Calculated properties

Task: estimate the rev-vdW-DF2 result for the reaction Co(acac)2(g) + 2 SiH2Cl2(g) → CoSi2(s) + 2 CH3CCH(g) + 2 HCHO(g) + 2 CO(g) + H2(g) + 4 HCl(g) (acac: acetylacetonate) (remark: this method missed its lab check, putting depositions too far uphill).
Answer: ΔE_elec of reaction 9.85 eV, Gibbs reaction energy at 200 °C, all gases at 1 bar each 3.36 eV, Gibbs reaction energy at 300 °C, all gases at 1 bar each 2.17 eV and Gibbs reaction energy at 400 °C, all gases at 1 bar each 0.99 eV